According to ωB97X-D3(BJ), gaseous LaH2(NH2)⁺ (doublet, rearranged, cation of: amidodihydridolanthanum) has a minimum interatomic separation between La and H of 2.055 Å and a d(La–N) of 2.593 Å.
At the ωB97X-D3(BJ) level, gaseous LaH(vinyl)2⁺ (doublet, rearranged, cation of: hydridodivinyllanthanum) shows a minimum interatomic separation between La and H of 2.052 Å.